First-principles data

SrCuMgGaSe4 (I-4) by r2SCAN meta-GGA => ΔEf -1.16 eV per atom